Calculated properties

Task: estimate the BEEF-vdW result for Ge-site Sn (SnGe) in scandium germanide (Sc$_5$Ge$_3$) (P6$_3$/mcm, #193) (1/12 substitution).
Answer: average DOS within approximately ±0.4 eV of the Fermi level 0.683 states/eV per atom

Task: estimate the PBEsol result for a neutral Ca-site vacancy (VCa) in calcium molybdenum oxide (CaMoO$_4$) (I4$_1$/amd, #141) (supercell size: 48 atoms, reference: pure elements).
Answer: energy of formation 11.67 eV

Task: estimate the TM result for neutral Cu in an interstitial position (Cu$_{\mathrm{i}}$) in Ga$_8$Te$_3$Se$_5$ (Cm, #8) (supercell size: 32 atoms, reference: pure elements) (remark: doubtful: it includes the strain energy of another functional's geometry).
Answer: energy of formation 1.86 eV

Q: What does HISS give for Te-site Se (SeTe) (site 2 of 2) in palladium telluride (PdTe$_2$) (Pnma, #62) (1/16 substitution)?
A: The average DOS within approximately ±0.4 eV of the Fermi level is 0.334 states/eV per atom.

Q: What does r2SCAN give for the (110) surface of NiWO4 (P2/c) (7.1 Å film) (remark: not the ground state)?
A: The maximum spin magnetic moment on a single atom is 1.652 Bohr magnetons.

Task: estimate the MACE-MPA-0 (machine-learned potential) result for Cu3NiSe4 (P-43m).
Answer: volume per atom 21.7 Å³ per atom

Q: What does optPBE-vdW give for the (100) surface plane of Fe-Pd-Ni compound FePdNi$_4$ (C2/m, #12) (d$_{slab}$ = 15.1 Å)?
A: The WF is 4.75 eV.

Q: What does PET-OMat-S (machine-learned potential) give for a neutral S vacancy (site 1 of 5) in Hf3ZrS5Te3 (Pm) (24-atom cell, from the pure elements) (remark: doubtful: it includes the strain energy of another functional's geometry)?
A: The energy of formation is 3.81 eV.